PBEsol predicts that Si: the Si(001) surface with 1 As, 2 B and 1 H added, structure bf86a5 has an energy relative to the initial configuration of -3.77 eV. DFT-r2SCAN predicts that SiC: 4H-SiC with 2 N and 1 H added, and 3 C removed, in charge state +1, structure 9d64c2 has an energy relative to the initial configuration of -2.66 eV. DFT-r2SCAN gives SiO2: α-quartz with 1 C, 2 O and 1 H added, and 1 Si removed, in charge state +1, structure 43ee50 an energy relative to the initial configuration of -1.77 eV. PBEsol gives HfO2: monoclinic HfO2 with 1 O and 4 H added, in charge state +2, structure 553718 an energy relative to the initial configuration of -0.28 eV. PBEsol gives Al2O3: the α-Al2O3(0001) surface with 2 Cl and 2 H added, structure f7db9f an energy relative to the initial configuration of 0.10 eV. PBEsol gives In2O3: In2O3 with 2 F and 1 H added, in charge state −1, structure 46a398 an energy relative to the initial configuration of -0.58 eV.